NaMg15Hf15MoB64 (space group P6/mmm) | PBEsol | formation energy -0.55 eV per atom
Ba₂IrKO₆ (space group P2₁/c, No. 14) | r²SCAN+rVV10 | calculated band gap 0.11 eV
AlBeCoO₄ (space group Pnma, No. 62) | HSE06 | calculated band gap 4.10 eV
Ga₂₉Ho₁₅Sb (space group Cm, No. 8) | HSE06 (remark: 4f levels left out) | calculated band gap 0.00 eV